Calculated properties

Q: What does r²SCAN+rVV10//rev-vdW-DF2 give for the reaction CCCHCC* → CCHCC* + C* on Ru(10-11) (remark: the same calculation in rev-vdW-DF2 missed its lab check)?
A: The Ea from the adsorbed reactant is 0.88 eV.

Q: What does optB88-vdW//rev-vdW-DF2 give for CH3C(O)2CC(CH2)O(ads) → CH3C(O)O(ads) + CH2C(C)O(ads) on Rh(211) (remark: not checked against measurements)?
A: The ΔE of reaction with adsorbates at infinite separation is -1.36 eV.

Task: estimate the HSE06 ΔSCF on r²SCAN geometries result for the nearest metal to an H on metal at interstitial H (charge -1) in low-density a-InGaZnO4 (ρ = 5.53 g/cm³) (remark: not checked against measurements; a learned potential made the glass; without the cell's charged background, about 0.2 eV higher per unit of positive charge; most sites include a lasting rearrangement of the glass; most sites probably have a lower form).
Answer: Ga 2p binding energy minus its mean value in the defect-free film (averaged over 7 Ga sites) -0.22 eV, ΔEB(Ga 2p) relative to the Ga average in the defect-free film (minimum of 7 Ga sites) -0.47 eV, Eb(Ga 2p, highest of 7 Ga sites) − Eb(Ga 2p, defect-free film mean) 0.16 eV, Ga 2p core-level shift (CLS) from the mean Ga 2p binding energy of the defect-free film, averaged over the 3 sites with 3 O and 1 H nearest neighbours -0.18 eV and Ga 2p core-level shift (CLS) from the mean Ga 2p binding energy of the defect-free film, averaged over the 4 sites with 4 O and 1 H nearest neighbours -0.25 eV

Q: What does HSE06 give for V_O–V_O in MgO (charge +1, spin 1/2, about D2h symmetry, nucleus: Mg with 5 O at 2.03 to 2.10 Å, with the most spin, mean of 4 alike) (remark: the isotropic part lacks core polarization)?
A: The principal value of A(²⁵Mg) with the lowest magnitude is -9.55 MHz, the principal value of A(²⁵Mg) with the second-largest magnitude is -9.56 MHz and the principal value of A(²⁵Mg) with the greatest magnitude is -13.2 MHz.

Q: What does HSE06 give for Ge_Si–F_O in low quartz (SiO2) (charge 0, spin 1/2, about C1 symmetry, nucleus: O with 2 Si at 1.61 to 1.62 Å, 2.8 Å from the atom with the most spin)?
A: The smallest-magnitude principal value of the ¹⁷O hyperfine tensor is -53.7 MHz, the intermediate-magnitude principal value of the ¹⁷O hyperfine tensor is -53.9 MHz, the oxygen-17 hyperfine interaction tensor eigenvalue farthest from zero is -79.2 MHz and the core-polarisation term of the isotropic ¹⁷O HFCC is 5.79 MHz.

Task: estimate the CCSD(T)//PBE0-D3(BJ) result for the gas-phase reaction GeH3(OtBu) → GeH3 + OtBu (remark: not checked against measurements).
Answer: enthalpy of bond dissociation at 298 K 371.8 kJ mol⁻¹

Q: What does DD-PBE0 on HSE06 geometries give for V_Hf–Si_Hf in monoclinic HfO2 (space group P2_1/c, No. 14) (charge -3, spin 1/2, about C1 symmetry, nucleus: Hf with 7 O at 2.02 to 2.26 Å, 3.65 Å from the atom with the most spin) (remark: the isotropic part lacks core polarization)?
A: The ¹⁷⁷Hf isotropic hyperfine parameter a_iso is -1.74 MHz and the ¹⁷⁷Hf dipolar HFC A_dip (A∥ = A_iso + 2A_dip) is 0.08 MHz.

Task: estimate the scalar-relativistic r²SCAN result for the Se–I pair (neutral atoms, isolated) (lowest electronic state found, the interaction energy over the bare nuclei's repulsion) (remark: not checked against measurements).
Answer: Coulomb screening factor for atoms 0.3 Å apart 0.123, Coulomb screening factor for atoms 0.35 Å apart 0.0973, Coulomb screening factor for atoms 0.4 Å apart 0.0778, Coulomb screening factor for atoms 0.45 Å apart 0.0616, Coulomb screening factor for atoms 0.5 Å apart 0.0499 and Coulomb screening factor for atoms 0.6 Å apart 0.0342

Q: What does r²SCAN+rVV10 give for N2H4 adsorbed on Si(111)-(1×1)-H with monolayer H termination of the top Si atoms (coverage 0.87 per nm², intact)?
A: The Bader net charge on the adsorbed molecule or its fragments is 0.01 e and the adsorption-induced vacuum level shift is -0.38 eV.

Task: estimate the r²SCAN-D4//ωB97X-D3(BJ) result for the gas-phase ion-pair formation e⁻ + Si(NEtMe)(OMe)2 → Si(NEtMe)(OMe)⁺ + OCH3⁻ + e⁻ (remark: not checked against measurements).
Answer: thermodynamic threshold (T = 0 K) 9.04 eV

Q: What does HISS give for N on O's site in amorphous In-Ga-Zn oxide (In:Ga:Zn = 5:1:6) (at an O site originally bonded to Zn at 1.90 Å, Zn at 1.93 Å, In at 2.09 Å, Fermi level at the conduction band minimum, against ½N2 and ½O2) (remark: a learned potential made the glass; not checked against measurements, and a related check on crystals missed; one site in one model)?
A: The E_f (q = +1) is 6.04 eV and the E_f (q = -1) is 3.90 eV.

Task: estimate the rev-vdW-DF2 result for the surface reaction C2H6(ad) → 2 CH3(ad) on the Si-terminated (011) face of IrSi (lattice constants b < a < c).
Answer: stretched C–C distance of the dissociating bond in the transition state 2.27 Å, TS imaginary mode frequency with a frozen slab (absolute value) 672 cm^-1, net atomic Bader charges summed over the adsorbate in the transition state -0.23 e and zero-point energy contribution to the forward activation barrier -0.13 eV